Formula; System; Theory; Remark; Width of a shear domain wall in the Frenkel–Kontorova model [nm]
untwisted (0°) bilayer GaSe under in-plane interlayer translation from AbbA BccB to AbbA CaaC; under a vertical pressure of 8 GPa, sites lettered from the bottom, anions in capitals; rev-vdW-DF2; "the same calculation in r2SCAN+rVV10 missed its lab check; sensitive to the choice of valence shells"; 1.75